Cd5SSe2Te2 (I4mm) by GGA-PBEsol → calculated band-gap energy 0.00 eV